HfFeAl (space group Amm2), element: H
functional: r2SCAN
average binding energy of interstitial H: 0.30 eV
volume expansion upon H insertion: 2.9 %
number of H atoms inserted per formula unit: 0.5